1. HMe-amd adsorbed on Rh(111), HMe-amd: N,N'-dimethylacetamidine: rev-vdW-DF2 shortest bond from adsorbate N to surface Rh 2.06 Å, shortest bond from adsorbate C to surface Rh 2.06 Å, longest C-N bond length within the adsorbate 1.51 Å, C-C bond length within the adsorbate 1.52 Å